amorphous In-Zn oxide (In:Zn = 5:1), O atom (bonded to 4 In; 3.10 Å from the defect) at an O vacancy (charge 0; the missing O was bonded to 3 In; nearest metals In at 1.7 Å, In at 1.8 Å, In at 2.1 Å, In at 3.5 Å and In at 3.8 Å) / HSE06 on r²SCAN geometries (remark: such values missed their lab check; a learned potential made the glass; it may ionize in a larger cell) / ¹⁷O quadrupole coupling constant (C_Q) -2.60 MHz
amorphous In-Ga mixed oxide with a molar In-to-Ga ratio of 1:5, O atom (bonded to 1 In and 2 Ga; 3.89 Å from the defect) at interstitial H (charge +1; as a hydroxyl; nearest metals Ga at 2.4 Å, In at 2.6 Å, Ga at 2.7 Å, Ga at 2.9 Å and Ga at 3.0 Å) / HSE06 on r²SCAN geometries (remark: such values missed their lab check; a learned potential made the glass) / ¹⁷O quadrupole coupling constant (C_Q) 6.07 MHz
amorphous In-Ga-Zn oxide (In:Ga:Zn = 4:1:1), O atom (bonded to 1 In and 2 Zn; 2.87 Å from the defect) at an O vacancy holding two H (charge 0; as two H on metals; the missing O was bonded to 3 In and 1 Zn; nearest metals In at 2.2 Å, Zn at 2.2 Å, In at 2.3 Å, In at 2.5 Å and Ga at 3.2 Å) / LAK on r²SCAN geometries (remark: such values missed their lab check; a learned potential made the glass) / ¹⁷O quadrupole coupling constant (C_Q) 4.04 MHz
a-In–Ga–Zn–O with cation ratio In:Ga:Zn = 3:1:1, O atom (bonded to 1 In, 1 Ga and 2 Zn; 3.80 Å from the defect) at interstitial H (charge -1; as a hydroxyl; nearest metals Zn at 2.3 Å, In at 2.4 Å, In at 2.5 Å, In at 3.0 Å and In at 3.2 Å) / LAK on r²SCAN geometries (remark: such values missed their lab check; a learned potential made the glass; it may ionize in a larger cell; metals trap two of the electrons, and in HSE06 such forms are almost never as stable as charge +1) / ¹⁷O quadrupole coupling constant (C_Q) -2.33 MHz